| Compound | Symmetry | Case | Functional | Remark | Result |
|---|---|---|---|---|---|
| W(110)/monoclinic HfO2(010)/W(110) with an excess of 5.6 O atoms nm⁻² | - | O atom (bonded to 1 Hf at 2.11 Å and 3 W at 2.12 to 2.18 Å; 2.8 Å from the defect's centre; 1.2 Å outside the electrode's outer plane) at a W vacancy (in the electrode's outer plane) in a stack | PBEsol ΔSCF on r²SCAN geometries | atoms' shifts narrowly missed their lab check; one small model of the interface | core-level O 1s binding-energy shift (relative to the same atom without the defect) 0.80 eV; initial-state part of the O 1s shift (relative to the same atom without the defect) 0.94 eV; final-state (screening) part of the O 1s shift (relative to the same atom without the defect) -0.14 eV |
| an isolated pair of neutral Lu and Pt atoms | - | lowest electronic state found, relative to the separate atoms | scalar-relativistic r²SCAN | not checked against measurements; lacks spin-orbit coupling, which matters here | interaction energy (1.8 Å apart) -0.412 eV; interaction energy (2 Å apart) -4.337 eV |
| quartz (SiO2) | P3_221 | Si-site Ir | HSE06 | - | emission width at 300 K (hole capture at charge -1) 0.76 eV |
| isolated slab with 5 metal-atom layers built from bulk P21/c HfO2 in the (111) orientation | - | HF coverage of 4 per 49 Å² on each side | r²SCAN+rVV10 | not checked against measurements | surface stress along the cell's 7.26 Å edge (positive if tensile) -1.35 N/m; surface stress perpendicular to the cell's 7.26 Å edge (positive if tensile) -0.36 N/m; magnitude of the shear surface stress along the cell's 7.26 Å edge 0.11 N/m |